DFT results

According to r²SCAN ΔSCF, an In atom (neighbours O at 2.13, 2.15, 2.16 and 2.17 Å; H at 1.89 Å; nearest metal In at 3.25 Å; 1.89 Å from the defect) at an O vacancy holding two H (charge 0; as two H on metals; the missing O was bonded to 4 In; nearest metals In at 2.1 Å, In at 2.4 Å, In at 2.7 Å, In at 2.8 Å and In at 3.5 Å) in In2O3 in the amorphous phase (remark: not checked against measurements; a learned potential made the glass; includes a lasting rearrangement of the glass) has a core-level In 3d binding-energy shift (relative to its element's mean in the defect-free film) of 0.55 eV.